DFT results

1. SrBiO2I [Cmcm]: r2SCAN+rVV10 density 6.64 g/cm³, energy above competing phases -102 meV/atom, cohesive energy 4.36 eV/atom
2. K2WF7 [P2_1]: r2SCAN+U density 3.61 g/cm³, energy above competing phases 8 meV/atom
3. CuFe4VO8 [C2/m]: r2SCAN+U density 5.21 g/cm³, energy above competing phases 69 meV/atom, states at Fermi level 0.16 per eV per atom
4. ScNiAs [F-43m]: PBE density 5.97 g/cm³, energy above competing phases 33 meV/atom, cohesive energy 4.93 eV/atom
5. HfTa2B6 [P6/mmm]: r²SCAN density 11.94 g/cm³, cohesive energy 7.42 eV/atom, states at Fermi level 0.21 per eV per atom
6. Cs2CoVCl6 [P-3m1]: r2SCAN+U+rVV10 density 3.70 g/cm³, energy above competing phases -10 meV/atom
7. C14 Laves phase ThMn2: r²SCAN density 9.25 g/cm³, energy above competing phases 8 meV/atom, cohesive energy 4.15 eV/atom, states at Fermi level 0.90 per eV per atom
8. RbLaO2 [R-3m]: r²SCAN density 5.38 g/cm³, energy above competing phases -117 meV/atom, cohesive energy 5.42 eV/atom